Simulation summary

EuB2O3F2 (P31m) / r²SCAN+U, with Eu²⁺ and U = 5 eV / position of the lowest empty 4f level by r2SCAN+U: 13.8 eV / position of the highest filled 4f level by r2SCAN+U: 2.7 eV
EuTh(BO3)2 (R-3) / r²SCAN+U, with Eu²⁺ and U = 5 eV / position of the lowest empty 4f level by r2SCAN+U: 13.0 eV / position of the highest filled 4f level by r2SCAN+U: 2.3 eV